Calculated properties

## ordered Mg<sub>2</sub>IrGe<sub>0.5</sub>Si<sub>0.5</sub> (space group P-6m2)
DFT-PBEsol results
density of states within about 0.2 eV of the Fermi level: 0.254 states/eV per atom
shear modulus (Hill average): 67.82 GPa
Young's modulus (Hill average): 169.7 GPa
elastic constant C11: 249.4 GPa
elastic constant C12: 121.1 GPa
elastic constant C13: 47.78 GPa

## lanthanum cobalt boride LaCo<sub>4</sub>B<sub>4</sub> (space group P4<sub>2</sub>/n), (001)-oriented surface, film thickness 7.5 Å
DFT-PBEsol results
work function: 3.94 eV

## Ti-Pt-Co-Cu compound TiPtCoCu (space group P2<sub>1</sub>/m)
EAM (force field) results
shear modulus (Hill average): 39.71 GPa
Young's modulus (Hill average): 110.0 GPa
highest zone-centre vibration of the computed cell: 297.1 cm⁻¹
Poisson's ratio (Hill average): 0.385
longitudinal speed of sound in a polycrystal: 4.340 km/s
transverse speed of sound in a polycrystal: 1.878 km/s

## FePTe (space group P2<sub>1</sub>/c), (001)-oriented surface, film thickness 13.7 Å
DFT-r2SCAN results
work function: 4.73 eV

## Sc2AuGa3 (space group P3m1)
DFT-PBEsol results
volume: 17.8 Å³/atom

## Sn3GeSSe7 (space group P3m1), Te substituting for Se (site 7 of 7), 1 in 28
DFT (LDA) results
remark: doubtful: it includes the strain energy of another functional's geometry
substitution energy: 0.59 eV

## Ge7S2Se2Te3 (space group Cm), neutral Ge interstitial, 56-atom cell, from the pure elements
PET-MAD-S 1.6 (machine-learned potential) results
formation energy: 1.27 eV

## breyite (calcium metasilicate) (space group P-1), oxygen-site selenium (Se<sub>O</sub>) (site 1 of 9), 1 of 36 replaced
evGW0@r2SCAN results
computed widest gap near the Fermi level: 6.486 eV
computed gap between filled and empty levels: 6.486 eV

## ordered Zr<sub>1.5</sub>Ti<sub>1.5</sub>TaN (space group Fmmm)
r2SCAN+SOC results
formation energy: -0.75 eV/atom

## SrCu<sub>2</sub>SiS<sub>4</sub> (space group I-42m), silicon-site germanium (Ge<sub>Si</sub>), 1 of 4 replaced
DFT-r2SCAN results
substitution energy: 1.11 eV

## A15 Mo<sub>3</sub>Ge (space group Pm-3n), germanium-site aluminum (Al<sub>Ge</sub>), dopant: Al, 12.5%
r2SCAN+rVV10 results
density of states within about 0.4 eV of the Fermi level: 0.480 states/eV per atom

## Ta-V-Ru compound TaV<sub>2</sub>Ru (space group F-43m), neutral vacancy on the vanadium sublattice (v<sub>V</sub>) (next to 4 Ta and 4 V), 32 atoms/cell
DFT-HSE06 results
density of states within about 0.4 eV of the Fermi level: 0.644 states/eV per atom

## scandium hafnium germanide ScHfGe<sub>4</sub> (space group Amm2), (110)-oriented surface, film thickness 8.0 Å
DFT-r2SCAN results
density of states within about 0.2 eV of the Fermi level: 0.428 states/eV per atom

## Co-Au compound CoAu<sub>5</sub> (space group P4/mmm), (101)-oriented surface, film thickness 11.1 Å
DFT-PBEsol results
mean distance to the nearest neighbour: 2.645 Å
distance between the film's outermost nuclei: 10.06 Å
shortest distance between two atoms: 2.287 Å

## magnesium palladium oxide MgPd<sub>3</sub>O<sub>6</sub> (space group Cmmm), palladium-site iridium (Ir<sub>Pd</sub>) (6-fold site), 1 of 12 replaced
DFT-PBEsol results
net spin moment of the cell: 0.999 μB
largest spin moment on one atom: 0.415 μB

## Pt-Al compound Pt<sub>2</sub>Al<sub>3</sub> (space group P-3m1), platinum-site magnesium (Mg<sub>Pt</sub>), 1 of 18 replaced
DFT-PBEsol results
density of states within about 0.4 eV of the Fermi level: 0.186 states/eV per atom